According to DFT (r2SCAN), face-centered cubic Rh(110) with one adsorbed C atom in each surface cell (lateral cell area of 123 Å²) has a mean Rh–C bond distance across the interface between added atoms and substrate of 1.95 Å.
According to HSE06 ΔSCF on r²SCAN geometries, an In atom (neighbours O at 2.04, 2.13, 2.13, 2.16 and 2.20 Å; nearest metal Ga at 3.20 Å; 3.71 Å from the defect) at interstitial H (charge +1; as a hydroxyl; nearest metals In at 2.6 Å, In at 2.7 Å, In at 2.8 Å, Ga at 2.9 Å and In at 3.5 Å) in amorphous In-Ga mixed oxide with a molar In-to-Ga ratio of 3:1 (remark: not checked against measurements; a learned potential made the glass; without the cell's charged background, about 0.2 eV higher per unit of positive charge) has an In 3d core-level shift (CLS) from the mean In binding energy in the pristine film of -0.04 eV.
According to LAK, Ti2Ga3 (space group P4/m) (r2SCAN structure) has an average carrier speed at the Fermi level of 4.25 ×10⁵ m/s.
According to DFT (PBEsol), antipolar orthorhombic HfO2 (Pbca) with 6.25% of the cations replaced by La and 3.12% of the anions by F (stress-free, Hf30La2O62F2 SQS supercell, one configuration) (remark: not checked against measurements) has a calculated band gap (counting any defect levels) of 4.11 eV.
At the ωB97M-V//ωB97X-D3(BJ) level, gaseous ZnMeBr (name: bromo(methyl)zinc) shows a positive-ion energy change on relaxing from the neutral's geometry of -0.28 eV.
At the RPBE//r²SCAN+rVV10 level, the ligand transfer F* + Si(CH3)4 → CH3* + SiF(CH3)3, which hands CH3 to a top Al atom (originally bonded to 4 F and 2 O) on AlOF in amorphous form (simulation cell with a 1.39 nm² cross-section parallel to the surface) (remark: r2SCAN+rVV10 missed its lab check on barriers; one site of one small amorphous model; the starting site has a lower form) shows an activation barrier relative to the adsorbed state of 2.30 eV, an ETS relative to the separated reactants of 2.64 eV, a backward barrier from the adsorbed product state of 0.75 eV and an effective barrier including desorption, defined as the largest rise from any state to a later state of 2.64 eV.
According to ωB97X-D3(BJ), the gas-phase SiH2I2···AlCl3 adduct formed prior to ligand exchange to SiHClI2 and AlHCl2 (singlet state) has a relative entropy at 298 K and 1 bar (vs. separated reactants) of -152.1 J/(mol K), an additional inter-reactant I–Al bond distance of 2.72 Å, an I-Al Mayer bond order (extra bond between the reactants) of 0.50 and a Hirshfeld fragment charge (first reactant) of 0.29 e.
At the LAK on r²SCAN geometries level, a Ga atom (neighbours O at 1.84, 1.93, 1.93, 1.94 and 2.15 Å; nearest metal Ga at 2.87 Å; 2.54 Å from the defect) at interstitial H (charge 0; as H on metal; nearest metals Zn at 1.8 Å, Zn at 2.3 Å, Ga at 2.5 Å, Ga at 2.9 Å and Ga at 3.1 Å) in amorphous Ga-Zn mixed oxide with a molar Ga-to-Zn ratio of 5:1 (remark: a learned potential made the glass; the isotropic part lacks core polarization; this form is never the stable one in HSE06) shows an isotropic average Tr(A)/3 of the ⁶⁹Ga hyperfine tensor of -29.2 MHz, a principal ⁶⁹Ga hyperfine coupling constant of smallest magnitude of -28.3 MHz, a ⁶⁹Ga hyperfine tensor eigenvalue of second-largest magnitude of -29.1 MHz and a ⁶⁹Ga hyperfine principal value (largest in magnitude) of -30.1 MHz.
At the r²SCAN (VASP) level, Ge substituting for B at the (111) coherent twin boundary in BAs (space group #216) (rotation-type twin, total supercell charge +1) shows a germanium Bader net charge at the nearest site to the fault plane of 0.4 e, a minimum Ge–As separation for the site nearest the fault plane of 2.319 Å, an off-site shift Δr(Ge) at the site closest to the fault of 0.01 Å, a QTAIM charge of Ge at a site remote from the fault of 0.4 e, a distance from Ge to its nearest As neighbor in the bulk-like region far from the fault of 2.317 Å and a Ge off-site displacement (far from the fault plane) of 0.01 Å.
At the hybrid DFT (HSE06) level, an O vacancy (charge +1; the missing O was bonded to 2 In and 2 Zn; nearest metals In at 2.1 Å, Zn at 2.4 Å, In at 2.4 Å, Zn at 2.8 Å and Zn at 3.8 Å) in amorphous form of InGaZnO4 (remark: not checked against measurements; a learned potential made the glass; it may ionize in a larger cell) shows a relative energy E_rel (zero at the mean of the two neighboring charge states, positive for a never-stable form) of 0.73 eV.
At the HSE06 on r²SCAN+rVV10 geometries level, a slab model of the orthorhombic Pbcn Hf0.5Zr0.5O2 (100) surface (free-standing, 6 cation layers) (pristine surface, alternating planes of hafnium and zirconium, indexed using lattice parameters 4.9, 5.7 and 5.2 Å) (remark: not checked against measurements; the k-mesh can miss a band edge) shows an ionisation energy (mean of both faces) of 8.33 eV, a mean electron affinity of the two faces of 2.75 eV and a calculated band gap (counting any surface states) of 5.58 eV.
According to r²SCAN ΔSCF on r²SCAN+rVV10 geometries, an F atom (bonded to Si of the surface; one of 2 alike) of reacted octafluorocyclobutane (split into C4F6 (with no bond to the surface) and 2 × F (on Si)) on clean Si(100)-p(2×2) surface with asymmetric dimers (at a coverage of 0.85/nm²) (remark: not checked against measurements; other products may be lower) has a ΔEB(F 1s) relative to C-bonded F in C4F8 gas of -4.28 eV, an initial-state contribution to the F 1s core-level shift relative to F bonded to C in gas-phase C4F8 of -1.89 eV and a F 1s final-state shift (screening part only) vs. C-bonded F in C4F8(g) of -2.39 eV.
According to HSE06 on r²SCAN geometries, amorphous In-Ga-Zn-O (In:Ga:Zn = 1:3:2) (non-defective) (remark: such values missed their lab check; a learned potential made the glass) has a mean size of the quadrupole coupling C_Q of ⁶⁷Zn (highest of 6 quenched samples) of 24.1 MHz, a scatter (1σ) of the mean size of the quadrupole coupling C_Q of ⁶⁷Zn (over 6 quenched samples) of 1.2 MHz, a mean size of the quadrupole coupling C_Q of ⁷¹Ga (mean over 6 quenched samples) of 16.7 MHz, a mean size of the quadrupole coupling C_Q of ⁷¹Ga (lowest of 6 quenched samples) of 14.9 MHz, a mean size of the quadrupole coupling C_Q of ⁷¹Ga (highest of 6 quenched samples) of 18.7 MHz and a scatter (1σ) of the mean size of the quadrupole coupling C_Q of ⁷¹Ga (over 6 quenched samples) of 1.4 MHz.
According to DFT (PBEsol), a (001) superlattice of anatase TiO2 and HfO2 (1 and 1 cation planes in turn, stress-free, space group C2, the ideal anatase cell's axes a ≤ b, single domain at 0 K and fixed strain) (remark: the same calculation in r2SCAN+rVV10 missed its lab check; the cell is polar, so this may be a frozen ferroelectric's response) has an avg. static dielectric constant κ of 37.5, a static permittivity ε⊥ perpendicular to the layers of 23.6, a static εr (E ∥ a) of 44.3, a static κ along the b axis of 44.3 and a total (ionic + electronic) dielectric constant in the c direction of 23.8.
According to DFT (r2SCAN), SiC (polytype 4H, P63mc) with 7.6×10²⁰ cm⁻³ of Ga impurities at 1.56% occupancy of the Si sublattice (periodically repeated neutral dopants, h site coordinated by 4 C, r2SCAN lattice constants of the pristine host, site symmetry 3m, no SOC) (remark: the same calculation in HSE06 missed its lab check; another form is close in energy, and other methods may prefer it) has a hole optical mass from rigid-band filling of the pure host to the same carrier concentration of 1.10 m_0 and a ħω_p (unscreened, undoped host in the RBA, equal hole density) of 0.972 eV.
According to r²SCAN+rVV10, a free-standing (-111) film of 5 cation layers cut from monoclinic (P21/c) ZrO2 (with 3 NH3 taken up on each face per 44 Å² cell) (remark: not checked against measurements) has a separation of cation layers 1 and 2 (layer 1 outermost, mean of the two faces) of 3.169 Å and a separation of cation layers 2 and 3 (layer 1 outermost, mean of the two faces) of 3.173 Å.
According to HISS, Hf on Al's site in α-Al2O3 (space group R-3c) (net spin 1 μB at charge 0 and 0 μB at charge -1) (remark: a lower electronic state was found; such values missed their lab check) has an energy released on relaxing charge state 0 from the equilibrium geometry of charge state -1 to its own of 2.59 eV and an energy released on relaxing charge state -1 from the equilibrium geometry of charge state 0 to its own of 2.13 eV.
At the r²SCAN+rVV10 level, CH4 adsorbed on the clean Ir(111) surface (not dissociated, surface concentration 0.98E14 cm-2) shows a d_min(H_ads···Ir_surf), nonbonded of 2.88 Å and a largest change in carbon-hydrogen bond length on adsorption of 0.006 Å.
According to harmonic transition-state theory on RPBE//rev-vdW-DF2, the reaction SiHCl* → SiCl* + H* on Co/Si-terminated CoSi(100) has a base-10 logarithm of the forward reaction rate constant in s⁻¹ at 200 °C of 12.1, a base-10 logarithm of the forward reaction rate constant in s⁻¹ at 300 °C of 12.3, a base-10 logarithm of the forward reaction rate constant in s⁻¹ at 400 °C of 12.5 and a log10 of the site-normalized backward rate constant in s⁻¹ at unit coverages, 300 °C of 12.8.
At the ωB97X-D3(BJ) level, gaseous SeO(OH) (name: hydroxooxoselenium) shows a charge on the Se atom from Hirshfeld population analysis (HPA) of 0.42 e, a Hirshfeld charge of the lone O atom attached to the central Se atom of -0.34 e, a Hirshfeld charge on the OH ligand of -0.09 e, an unpaired spin population on selenium from Hirshfeld analysis of 0.57, an integrated spin density on the monoatomic O ligand of the central Se (Hirshfeld partitioning) of 0.35 and a Hirshfeld spin population of the OH ligand of 0.08.
According to r²SCAN+rVV10, SiH4 adsorbed on bare Ge(111), with adatoms and rest atoms (2×2) (not dissociated, surface concentration 0.60E14 cm-2) (remark: this method missed its lab check) has an adsorption energy, defined as E(adsorbate/surface) − E(surface) − E(free adsorbate) of -0.26 eV.
According to ωB97M-V/SMD//B3LYP-D4 with no outer waters, the complexation equilibrium [Pb(H2O)6]²⁺ + C3H3N2⁻ ⇌ [Pb(C3H4N2)(OH)(H2O)2]⁺ + 3 H2O in water (ligand, in any protonation state: imidazole) (remark: this method missed its lab check; the method's mean absolute error on like measurements is 8.1 log units) has a common logarithm of the equilibrium binding constant at 25 °C of 14.0 and a standard molar Gibbs energy of reaction at 25 °C of -80.1 kJ mol⁻¹.
According to DD-RSH-CAM, Ce on Hf's site in HfO2 (space group Pca21) (remark: not checked against measurements) has a full width at half maximum of the emission band at 300 K for hole capture at charge -1 of 0.73 eV.
According to r²SCAN+rVV10, a 5-atom Mo cluster on TiN(111), with a full layer of O in the places of the next N, and H on one O in three (no chemical reaction with the support) (remark: this method missed its lab check; rests on an intact structure that is metastable against reacting with the surface; an idealized termination) has an energy of the heaped or upright form less the flat-lying form of -1.18 eV.
At the DFT (r2SCAN) level, O bound to the N vacancy in titanium nitride (Ti2N) (space group #136) (O coordinated by 6 Ti) (remark: rough, from a coarse k-mesh) shows a V_rel of -0.4 Å3.
According to transition-state theory on HSE06-D3(BJ)//r²SCAN+rVV10, the etch step (*O)SiF3 + Cl2(g) → *OCl + SiClF3(g) (Cl2 breaking the last Si-O back bond; once the site has reacted with 1 HF) on α-quartz SiO2(0001) with a geminal silanol density of 9.7 nm⁻² (computational cell spanning 1.44 nm² in the surface plane) (remark: r2SCAN+rVV10 missed its lab check on barriers; a lower path may exist) has a log10(r/s⁻¹) for barrier crossing per vacant site from the gas at 1 Torr and 25 °C of -51.1, a log10(r/s⁻¹) for barrier crossing per vacant site from the gas at 1 Torr and 250 °C of -28.5, a log10(r/s⁻¹) for barrier crossing per vacant site from the gas at 1 Torr and 600 °C of -16.3, a log10 of the forward rate constant (s⁻¹) at 25 °C, starting from the adsorbed reactant of -44.5 and a log10 of the forward rate constant (s⁻¹) at 250 °C, starting from the adsorbed reactant of -20.7.
At the r²SCAN-D4//ωB97X-D3(BJ) level, dissociative electron attachment to gas-phase SiClBr2 yielding Br⁻ and SiClBr (remark: not checked against measurements) shows an Eth (thermochemical, 0 K) of -0.85 eV.
According to RPBE, the Σ77 (645)[11-2] symmetric tilt grain boundary in bcc W (remark: the same calculation in r2SCAN missed its lab check) has a grain-boundary energy, γGB of 2.414 J/m2.
According to CCSD(T)//PBE0-D3(BJ), the gas-phase reaction SnCl4(py) → SnCl4 + pyridine (py: pyridine) (remark: not checked against measurements) has a bond dissociation enthalpy, ΔH_298 of 63.7 kJ mol⁻¹.
At the HSE06 on r²SCAN geometries level, an O atom (of a hydroxyl; neighbours Zn at 2.12 Å (which has 4 O), Zn at 2.18 Å (4 O), In at 2.22 Å (5 O); H at 0.972 Å; 0.97 Å from the defect) at interstitial H (charge +1; as a hydroxyl; nearest metals Zn at 2.5 Å, Zn at 2.6 Å, In at 2.7 Å, In at 3.0 Å and Zn at 3.3 Å) in amorphous In-Ga-Zn oxide (In:Ga:Zn = 5:1:6) (remark: such values missed their lab check; a learned potential made the glass) shows a ¹⁷O C_Q of -5.95 MHz and an EFG tensor asymmetry of 0.46.
According to DFT (r2SCAN), a free-standing 1.12 nm thick (10-10) film of MoP (space group P-6m2) (8 atomic layers, unlike faces with the top one P-terminated, with 9.7 Cl atoms/nm² adsorbed in an ordered layer on the top face, 300 K, current along [0001], by projection on atomic spheres) (remark: the adsorbed atoms are so close that they probably repel and overlap) has a fraction of the ballistic conductance carried by the adsorbed Cl atoms of 1.4 %, a fraction of the ballistic conductance carried by layer 1 from the top (P) of 1.5 %, a fraction of the ballistic conductance carried by layer 2 from the top (Mo) of 32.4 %, a fraction of the ballistic conductance carried by layer 3 from the top (P) of 2.1 %, a fraction of the ballistic conductance carried by layer 4 from the top (Mo) of 18.5 % and a fraction of the ballistic conductance carried by layer 5 from the top (P) of 1.1 %.
According to harmonic transition-state theory on optB88-vdW//rev-vdW-DF2, the reaction HCN* → CH* + N* on Si-terminated C54-TiSi2(111) (remark: the same calculation in rev-vdW-DF2 missed its lab check on barriers) has a base-10 logarithm of the forward reaction rate constant in s⁻¹ at 200 °C of 2.2, a base-10 logarithm of the forward reaction rate constant in s⁻¹ at 300 °C of 4.1, a base-10 logarithm of the forward reaction rate constant in s⁻¹ at 400 °C of 5.5, a log10 of the site-normalized backward rate constant in s⁻¹ at unit coverages, 300 °C of -3.4 and a log10 of the reactive sticking probability at 300 °C of 0.0.